Sr<sub>2</sub>CoRh<sub>2</sub> in Immm was studied in DFT (r2SCAN), where its avg. Bader charge (Sr) equals 1.26 e, its avg. Bader charge (Co) equals -0.16 e and its avg. Bader charge (Rh) equals -1.18 e. KCrF<sub>6</sub> in R-3 was studied in hybrid DFT (HSE06), where its calculated direct gap E<sub>g</sub>^dir equals 2.82 eV.